Simulation summary

crystal; symmetry; case; experimental value; method; remark; result
Cu2Te; C2/m, #12; S_Te, 1 of 8 replaced; -; HSE06+D3(BJ); -; density of states within about 0.4 eV of the Fermi level 0.145 states/eV per atom
Hf5Si3; P63/mcm, #193; In_Hf (15-fold site), 1 of 20 replaced; -; HSE06; -; density of states within about 0.4 eV of the Fermi level 0.385 states/eV per atom
fcc Fe; Fm-3m; Au substituting for Fe, 1 in 27; -; BEEF-vdW; -; "density of states within about 0.4 eV of the Fermi level 1.140 states/eV per atom; spin polarisation near the Fermi level -69.36 %; net spin moment of the cell 68.36 μB; largest spin moment on one atom 2.651 μB"
SrAu2Ga; P63/mmc, #194; Cd_Au, 1 of 16 replaced; -; PBEsol; -; density of states within about 0.4 eV of the Fermi level 0.472 states/eV per atom
Mn2FeCoN4; I-4, #82; Zn_Mn (site 1 of 2), 1 of 8 replaced; -; GAM; -; density of states within about 0.4 eV of the Fermi level 0.713 states/eV per atom
Sc4Ga2CN; P-3m1, #164; Ga_Sc^× (next to 3 C), supercell size: 32 atoms; -; r2SCAN; -; density of states within about 0.4 eV of the Fermi level 0.426 states/eV per atom
RhPt3; I4/mmm, #139; -; -; r2SCAN+rVV10; -; density of states within about 0.4 eV of the Fermi level 1.534 states/eV per atom
L10 MnAl; -; -; MnAl (τ, P4/mmm): ordered moment = 1.94 μB (for Mn); MS-PBEl; -; "density of states within about 0.4 eV of the Fermi level 0.524 states/eV per atom; spin polarisation near the Fermi level -41.67 %; largest spin moment on one atom 2.638 μB"
C15 HfFe2; -; Ta_Hf, doped with 6.25% tantalum; -; PBEsol; -; "density of states within about 0.4 eV of the Fermi level 0.921 states/eV per atom; spin polarisation near the Fermi level -13.19 %; net spin moment of the cell 48.42 μB; largest spin moment on one atom 1.741 μB"
Au2CuSn; R3m, #160; -; -; SOGGA; -; density of states within about 0.4 eV of the Fermi level 0.339 states/eV per atom
TiTaNiAu; P4mm, #99; Co_Ni, 1 of 8 replaced; -; SOGGA11; -; density of states within about 0.4 eV of the Fermi level 0.568 states/eV per atom
SrCa2YPt; P2/m, #10; Ba_Sr, 1 of 6 replaced; -; HSE06; -; density of states within about 0.4 eV of the Fermi level 0.661 states/eV per atom
Ta3W2Mo; Cmmm, #65; Ta_W^× (site 2 of 3), supercell size: 36 atoms; -; N12; -; density of states within about 0.4 eV of the Fermi level 0.802 states/eV per atom
beta-Mn-type Mo3Al2C; -; Zn_Al, 1 of 16 replaced; -; PBEsol; doubtful: the cells may differ in a second way, such as a distortion that only some of them made, so their differences needn't come from the stated change; density of states within about 0.4 eV of the Fermi level 0.635 states/eV per atom
Nb2MoVS8; P-6m2, #187; P_S (site 2 of 4), 1 of 24 replaced; -; r2SCAN+D3(BJ)-ATM; -; "density of states within about 0.4 eV of the Fermi level 0.348 states/eV per atom; spin polarisation near the Fermi level -30.97 %; largest spin moment on one atom 1.024 μB"
NbMoCo6; Pmm2, #25; -; -; PBEsol; -; "density of states within about 0.4 eV of the Fermi level 1.123 states/eV per atom; spin polarisation near the Fermi level -10.11 %; largest spin moment on one atom 0.648 μB"
Y6RuRh5; Cmmm, #65; -; -; PBEsol; -; density of states within about 0.4 eV of the Fermi level 0.415 states/eV per atom
CaLa2Zn; P4/mmm; neutral Zn vacancy, 32-atom cell; -; optPBE-vdW; -; density of states within about 0.4 eV of the Fermi level 1.372 states/eV per atom
Ti2WMoTe8; Pmm2, #25; Va_Te^× (next to 1 Mo and 2 Ti), supercell size: 24 atoms; -; r2SCAN+rVV10; -; density of states within about 0.4 eV of the Fermi level 0.503 states/eV per atom
Ta5NbSi4; P4/m, #83; -; -; MS-B86bl; -; "density of states within about 0.4 eV of the Fermi level 0.529 states/eV per atom; energy of mixing from Nb3Si2 and Ta3Si2 in the P4/mbm structure 7.823 meV/atom"
SrCuIn3; I4mm, #107; Fe_Cu, 1 of 5 replaced; -; PBEsol; -; "density of states within about 0.4 eV of the Fermi level 0.490 states/eV per atom; spin polarisation near the Fermi level -20.30 %; largest spin moment on one atom 2.309 μB"
IrGaAl4; Fddd, #70; Fe_Ir, 1 of 4 replaced; -; r2SCAN; -; density of states within about 0.4 eV of the Fermi level 0.377 states/eV per atom
Ga4N2PAs; Pm; Zn substituting for Ga (site 1 of 4), 1 in 16; -; LDA; -; density of states within about 0.4 eV of the Fermi level 0.125 states/eV per atom
A15 V3Pd; -; -; -; v2-sregTM; -; density of states within about 0.4 eV of the Fermi level 1.331 states/eV per atom